According to r²SCAN+rVV10, O₄Rb₅Y in Pmmn has a calculated smallest valence-to-conduction band separation at the same k-point of 2.13 eV.
At the r²SCAN+rVV10 level, K₂NpTe₃ in C2/m shows an electron effective mass in a direction tilted 2 degrees from the a axis of 9.1 mₑ, a conduction-band effective mass along b of 12 mₑ and a me* at 2° from the ab-plane normal of 38 mₑ.
At the r2SCAN meta-GGA level, C₄NbTa₃ in Cmmm shows a volume-specific absorption cross-section σ_abs/V of a small sphere in H₂O (400–700 nm) of 27 μm²/μm³ and a volume-specific absorption cross-section σ_abs/V of a small sphere in H₂O (700–1350 nm) of 3.9 μm²/μm³.
At the r²SCAN+U+rVV10 level, Cl₆CuKV in C2 shows a calculated band gap of 0.84 eV.
According to r2SCAN meta-GGA, AsSbTi₂Zr₂ in I4mm has a Vzz at the Ti nucleus of -2.88 ×10²¹ V/m², a (Vxx − Vyy)/Vzz at the Ti site of 0.31, a magnitude of CQ(Ti) of 17.2 MHz, a highest nuclear quadrupole resonance frequency of titanium of 3.66 MHz, a Vzz at the Sb nucleus of 3.94 ×10²¹ V/m² and a (Vxx − Vyy)/Vzz at the Sb site of 0.00.
At the r2SCAN meta-GGA level, MgSc₂Zn₁₆ in R3m shows a wavelength of the dip in reflectivity of 630 nm and a reflectance at the dip minimum of 58 %.
At the r²SCAN+U level, EuO₇Si₂V in C2 shows a net magnetization of 0.73 μB per atom.
At the r²SCAN+rVV10 level, C₂₆H₂₀B₂Cl₂N₄O₄ in P1̄ shows a ΔE_hull of 270 meV/atom, a cohesive energy (E_coh) of 5.29 eV/atom and a ρ_calc of 1.54 g/cm^3.